First-principles data

With PBE0-D3(BJ), we obtain for the gas-phase reaction Pt(CO)3(NMe3) → Pt(CO)2(NMe3) + CO a Pt-C distance to the leaving ligand in the reactant of 1.912 Å, a total Wiberg-Mayer bond order to the leaving ligand of 0.81, a relaxed force constant of the bond that breaks of 255 N/m, a Bader charge on the leaving ligand in the reactant of -0.15 e and an electronic dissociation energy to unrelaxed fragments of 190 kJ/mol.

Calculations on the reaction Hf(NEtMe)4 → C12H31HfN4* + H* (by C-H scission; Hf(NEtMe)4 = tetrakis(ethylmethylamido)hafnium) at a full inhibitor layer of acetylacetone (enol) (bound by Hacac → C5H7O2* + ½ H2; 2.5 per nm²) on Ru(0001) (clean surface) (1.57 nm² supercell) with rev-vdW-DF2//r2SCAN+rVV10 (remark: not checked against measurements; a product has no bond to the surface, and might desorb; the inhibitors move aside, over an unknown barrier) yield a reaction energy (from the separated reactants to the adsorbed products) of 0.02 eV.